At the hybrid DFT (HSE06) level, a (0 0 1)-oriented Cu2ZrS3 surface in C2/m (12.8 Å thick layer) shows an average nearest-neighbor distance of 2.324 Å, a height difference between the highest and lowest nuclei in the film of 11.81 Å and a shortest nearest-neighbor distance of 2.254 Å.
At the DFT (r2SCAN) level, a (0 0 1)-oriented Ca4PtAu surface in C2/c (5.5 Å thick layer) shows an average nearest-neighbor distance of 2.834 Å, a height difference between the highest and lowest nuclei in the film of 3.656 Å and a shortest nearest-neighbor distance of 2.778 Å.
At the DFT (r2SCAN) level, a (1 0 0)-oriented ScHf2Si2 surface in P4/mbm (3.5 Å thick layer) shows an average nearest-neighbor distance of 2.596 Å, a height difference between the highest and lowest nuclei in the film of 2.151 Å and a shortest nearest-neighbor distance of 2.413 Å.
At the hybrid DFT (HSE06) level, a (0 0 1)-oriented MgMnF4 surface in C2/c (5.5 Å thick layer) shows an average nearest-neighbor distance of 1.987 Å, a height difference between the highest and lowest nuclei in the film of 4.854 Å and a shortest nearest-neighbor distance of 1.910 Å.